{"compound": "CrWO4", "space_group": "I41md", "method": "DFT-HSE06", "max. atomic moment [μB]": 2.50, "magnetization [T]": 0.73, "magnetic energy difference ΔE = E_other − EFM (lowest-energy other order) [meV per magnetic atom]": 8}
{"compound": "MgSe₃V₂", "space_group": "P6̄m2", "method": "r²SCAN+rVV10", "max. atomic moment [μB]": 2.41, "magnetization [T]": 0.00, "magnetic energy difference ΔE = E_other − EFM (lowest-energy other order) [meV per magnetic atom]": -202}
{"compound": "Sc4N", "space_group": "P-3m1", "method": "DFT-r2SCAN", "max. atomic moment [μB]": 0.53, "magnetization [T]": 0.10, "unsigned degree of spin polarisation at EF [%]": 27, "magnetic energy difference ΔE = E_other − EFM (lowest-energy other order) [meV per magnetic atom]": 9}
{"compound": "InO₆Ru₂", "space_group": "P4₂/mnm", "method": "DFT-r2SCAN", "max. atomic moment [μB]": 1.14, "magnetization [T]": 0.00, "unsigned degree of spin polarisation at EF [%]": 0.00, "magnetic energy difference ΔE = E_other − EFM (lowest-energy other order) [meV per magnetic atom]": -179}
{"compound": "AlMn₄Ti₄", "space_group": "P3m1", "method": "DFT-r2SCAN", "max. atomic moment [μB]": 3.05, "magnetization [T]": 0.00, "unsigned degree of spin polarisation at EF [%]": 0.00, "magnetic energy difference ΔE = E_other − EFM (lowest-energy other order) [meV per magnetic atom]": -8}
{"compound": "HfTiMnC", "space_group": "P4/mmm", "method": "DFT-r2SCAN", "max. atomic moment [μB]": 2.70, "magnetization [T]": 0.00, "unsigned degree of spin polarisation at EF [%]": 0.00, "magnetic energy difference ΔE = E_other − EFM (lowest-energy other order) [meV per magnetic atom]": -91.5}
{"compound": "Cr₃Zn", "space_group": "Pm3̄n", "method": "DFT-r2SCAN", "max. atomic moment [μB]": 2.98, "magnetization [T]": 0.00, "unsigned degree of spin polarisation at EF [%]": 0.00, "magnetic energy difference ΔE = E_other − EFM (lowest-energy other order) [meV per magnetic atom]": -349}
{"compound": "HC(NH₂)₂FeS₂", "space_group": "P1̄", "method": "r²SCAN+rVV10", "max. atomic moment [μB]": 3.29, "magnetization [T]": 0.00, "magnetic energy difference ΔE = E_other − EFM (lowest-energy other order) [meV per magnetic atom]": -600}